Computed values

* cubic AlP, Al-site Ga, site fraction 1/16: PET-OMAD-S (machine-learned potential) ΔE_sub 0.35 eV
* trigonal S1 Se1 Sn1 (P3m1, No. 156), S-site P (site 1 of 2), site fraction 1/8: PET-OMat-S+D3(BJ) (machine-learned potential) ΔE_sub 1.72 eV
* monoclinic KO3Cl (P21/m, No. 11), Cl-site Te, site fraction 1/8: r2SCAN (remark: doubtful) ΔE_sub -1.36 eV
* hexagonal Hf1 S2 Te2 W1 (P-6m2, No. 187), Te-site Cl, site fraction 1/8: PBE (remark: doubtful: it includes the strain energy of another functional's geometry) ΔE_sub -1.97 eV